{"formula": "non-crystalline 58.3SiO2·37.5MgO·4.2Al2O3", "xc": "r2SCAN with HSE06's shift", "remark": "a learned potential made the glass", "theoretical optical band gap (Tauc) [eV]": 6.13, "refractive index (633 nm)": 1.555}
{"formula": "amorphous Hf50Si50 oxynitride with 50% N", "xc": "r2SCAN with HSE06's shift", "remark": "a learned potential made the glass", "theoretical optical band gap (Tauc) [eV]": 3.75, "refractive index (633 nm)": 2.153}